Computed values

Q: What does HSE06 on r2SCAN geometries give for a Zn atom (bonded to 4 O; 3.39 Å from the defect) at interstitial H (charge -1; as a hydroxyl; nearest metals Ga at 2.7 Å, In at 2.8 Å, In at 2.8 Å, Zn at 2.9 Å and In at 2.9 Å) in non-crystalline InGaZnO4 (remark: such values missed their lab check; a learned potential made the glass; it may ionize in a larger cell; metals trap two of the electrons, and in HSE06 such forms are almost never as stable as charge +1)?
A: The nuclear quadrupole coupling constant C_Q of ⁶⁷Zn is 17.5 MHz.